[DFT (LDA)] tin ditelluride (C2/m), substitutional Sb on the Te site (SbTe), site fraction 1/16 (remark: doubtful): ΔE_sub = 0.31 eV
[DFT-r2SCAN] ordered SrPd2P1.5Sb0.5 (P-4m2), substitutional Cd on the Sb site (CdSb), site fraction 1/4: ΔE_sub = 0.25 eV
[DFT-PBEsol] L21 MnCo2Si, substitutional Rh on the Mn site (RhMn), site fraction 1/8: ΔE_sub = 1.21 eV
[DFT-r2SCAN] rhombohedral β-CuCNS, substitutional Sb on the S site (SbS), site fraction 1/8: ΔE_sub = 1.88 eV
[DFT-HSE06] CsHg (P-1), substitutional Cd on the Hg site (CdHg) (9-fold site), site fraction 1/16: ΔE_sub = 0.44 eV
[PET-OMat-S (machine-learned potential)] roquesite (copper indium sulfide), substitutional Hf on the Cu site (HfCu), site fraction 1/8: ΔE_sub = 0.50 eV
[MACE-MPA-0 (machine-learned potential)] alpha-TiCr2, substitutional Cd on the Ti site (CdTi), site fraction 1/8: ΔE_sub = 1.22 eV
[PET-OMat-S (machine-learned potential)] USbTe (P4/nmm), substitutional Se on the Te site (SeTe), site fraction 1/8: ΔE_sub = -0.55 eV
[MACE-MPA-0 (machine-learned potential)] ordered Hf0.75Ti0.25N (C2/m), substitutional B on the N site (BN) (site 1 of 5), site fraction 1/24: ΔE_sub = 1.88 eV
[r²SCAN+rVV10] Cu2CdGeSe2Te2 (C2), substitutional Fe on the Ge site (FeGe), site fraction 1/4: ΔE_sub = 0.33 eV
[DFT-PBEsol] BaSr2Ga2Al3 (P63/mmc), substitutional Tl on the Ga site (TlGa), site fraction 1/8: ΔE_sub = 0.24 eV
[rMS-RPBEl] Ba4Rh2Ag (I-42d), In substituting for Ag, 1 in 4 (remark: doubtful: it includes the strain energy of another functional's geometry): ΔE_sub = 0.27 eV
[DFT-PBEsol] cotunnite-type calcium fluoride, substitutional Sc on the Ca site (ScCa), site fraction 1/8: ΔE_sub = 2.45 eV
[SevenNet-0 (machine-learned potential)] CaCo2BP (I4mm), substitutional Mn on the Co site (MnCo), site fraction 1/10: ΔE_sub = 0.22 eV
[r²SCAN+SOC] In7P2As2Sb3 (I-4m2), S substituting for Sb (site 1 of 2), 1 in 6: ΔE_sub = -0.22 eV
[TM] Sn3ZnO4 (Amm2), substitutional Cd on the Zn site (CdZn) (site 1 of 2), site fraction 1/4 (remark: doubtful: it includes the strain energy of another functional's geometry): ΔE_sub = 0.20 eV
[HSE06+D3(BJ)] Bi2Te3-type indium(III) telluride, substitutional Ti on the In site (TiIn), site fraction 1/14: ΔE_sub = -0.96 eV
[PET-OMat-S (machine-learned potential)] PdAu2Cu4Sn5 (P3m1), substitutional Mn on the Cu site (MnCu) (site 1 of 4), site fraction 1/12: ΔE_sub = 0.44 eV
[DFT-r2SCAN] CdInAlSe4 (I-4), P substituting for Se, 1 in 20: ΔE_sub = 2.01 eV
[r²SCAN+SOC] AlB2-type yttrium diboride, substitutional Pb on the Y site (PbY), site fraction 1/8: ΔE_sub = 4.29 eV
[AM05] Zr4Co7Ge6 (Im-3m), substitutional Ag on the Zr site (AgZr), site fraction 1/8 (remark: doubtful: it includes the strain energy of another functional's geometry): ΔE_sub = 2.95 eV
[DFT-r2SCAN] eulytine-type bismuth germanate, substitutional Mg on the Ge site (MgGe), site fraction 1/6: ΔE_sub = 2.37 eV
[SG4] TiNbCo4Al2 (P-4m2), substitutional Ta on the Nb site (TaNb), site fraction 1/4: ΔE_sub = -0.10 eV
[OFR2] delafossite copper aluminum oxide (R-3m), substitutional Be on the Al site (BeAl), site fraction 1/7 (remark: doubtful: it includes the strain energy of another functional's geometry): ΔE_sub = 2.70 eV
[DFT-HSE06] rhombohedral barium titanate, substitutional Si on the O site (SiO), site fraction 1/21: ΔE_sub = 9.93 eV
[BEEF-vdW] K2PbSeTe (P-1), Ge substituting for Pb, 1 in 6 (remark: doubtful: it includes the strain energy of another functional's geometry): ΔE_sub = 0.34 eV
[DFT (LDA)] ordered Ga0.625Al0.375Te0.375Se0.625 (P3m1), substitutional Bi on the Se site (BiSe) (site 5 of 5), site fraction 1/15 (remark: doubtful: it includes the strain energy of another functional's geometry): ΔE_sub = 1.74 eV
[DFT-r2SCAN] Y2PdIn8 (P4/mmm), substitutional Ag on the In site (AgIn) (site 1 of 3), site fraction 1/24 (remark: doubtful): ΔE_sub = 0.25 eV
[DFT-r2SCAN] Ga7As5Sb2 (Cm), substitutional S on the Sb site (SSb) (site 1 of 2), site fraction 1/6 (remark: doubtful): ΔE_sub = -0.36 eV
[optB88-vdW] B2 NiAl (Pm-3m), Ru substituting for Ni, 1 in 16 (remark: doubtful: it includes the strain energy of another functional's geometry): ΔE_sub = -0.04 eV
[DFT-r2SCAN] ordered Cd0.25Hg0.25Zn0.5Se (P1), substitutional Cu on the Zn site (CuZn) (site 2 of 2), site fraction 1/8: ΔE_sub = 1.72 eV
[PET-MAD-S 1.6 (machine-learned potential)] Nb2MoSe2Te4 (P3m1), substitutional Sb on the Te site (SbTe) (site 3 of 4), site fraction 1/16 (remark: doubtful: it includes the strain energy of another functional's geometry): ΔE_sub = 0.86 eV